Computed values

r²SCAN predicts that cubic NiSc$_{2}$ (Fd-3m, no. 227) (relaxed using the r2SCAN functional) has a product ρλ of resistivity and mean free path (constant mean free path) of 37.2 ×10⁻¹⁶ Ω m².

r2SCAN + T-matrix and Boltzmann transport predicts that Mn on Ga's site in wurtzite GaN (P63mc) (charge -1, 5 unpaired electrons, no free-carrier scattering, 1e20 defects/cm³) (remark: this method missed its lab check on dopants that give free carriers; the defect's scattering is probably a little low; leaves out scattering by the defect's spin or reorientation) has a mean phonon-defect scattering rate (1 THz) of 0.043 ns⁻¹, a mean phonon-defect scattering rate (1.5 THz) of 0.21 ns⁻¹, a mean phonon-defect scattering rate (2 THz) of 0.67 ns⁻¹, a mean phonon-defect scattering rate (3 THz) of 3.9 ns⁻¹, a mean phonon-defect scattering rate (4 THz) of 23 ns⁻¹ and a mean phonon-defect scattering rate (6 THz) of 28 ns⁻¹.

r²SCAN gives polar o-ZrO$_{2}$ with 6.25% of the cations replaced by Gd and 1.56% of the O sites left vacant as compensation ((001) thin film under -3% biaxial strain, one quasirandom Zr$_{30}$Gd$_{2}$O$_{63}$ supercell) (remark: not checked against measurements) a lattice constant a of 5.133 Å, a lattice constant b of 4.946 Å and a lattice constant c of 5.243 Å.

r2SCAN+rVV10 predicts that the etch step (*Ge)3GeCl + MeOH(g) → (*Ge)3Ge(OCH3) + HCl(g) (MeOH replacing Cl) on chlorine-terminated germanium (111) with one Ge-Cl bond per top-layer atom (in-plane cell area of 1.25 nm²) (remark: not checked against measurements) has an adsorption energy before reaction (negative if bound) of -0.22 eV, a reaction energy (from the separated reactants to the separated products) of 0.43 eV, a reaction energy (from the separated reactants to the adsorbed products, before desorption) of 0.23 eV and a desorption energy of the gaseous product of 0.20 eV.

PBEsol ΔSCF on HSE06 geometries gives a Si atom (bonded to 1 H at 1.46 Å and 3 O at 1.63 to 1.65 Å; bonded to the added H; 1.9 Å into the amorphous SiO2 from the interface) at a regular Si-Si bond with added H (charge -1; 0.5 Å into the Si from the interface) in a stack of (001)Si/SiO$_{2}$ structure (model no. 3) (remark: atoms' shifts narrowly missed their lab check; one small model of the interface; the passivant doesn't stay bonded at the defect; the named bond stays whole, and another breaks; the frozen core made Si's shifts 12% too large in test molecules) a core-level Si 2p binding-energy shift (relative to the same atom without the defect) of -0.45 eV, an initial-state part of the Si 2p shift (relative to the same atom without the defect) of -0.86 eV and a final-state (screening) part of the Si 2p shift (relative to the same atom without the defect) of 0.41 eV.

r²SCAN predicts that the arsenic-boron pair (AsSi–BSi) in α-quartz silicon dioxide (P3$_{2}$21, no. 154) (charge 0, C1 symmetry, local vibrational mode: the 3rd highest of 3, in a phonon gap) (remark: its lab check passed, but had no case like this; the structure may be metastable in r2SCAN) has a harmonic wavenumber of 938 cm-1 and a harmonic wavenumber (¹⁰B in place of ¹¹B at the defect's B) of 952 cm-1.

RPBE//r2SCAN+rVV10 predicts that NiSi(010) (Pnma, b < a and b < c) with 10.6 Cl atoms per nm² adsorbed on the clean surface (cell area 1.13 nm²) (remark: a rebuilt layer, which a real surface needn't reach; the starting surface has a lower form) has a work function of 5.18 eV and a change in work function from the unmodified surface of 0.63 eV.

r2SCAN-D4//ωB97X-D3(BJ) predicts that the gas-phase dissociative electron attachment e⁻ + TiF(OH)3 → Ti(OH)3⁻ + F (remark: not checked against measurements) has a thermochemical threshold energy at 0 K of 5.94 eV.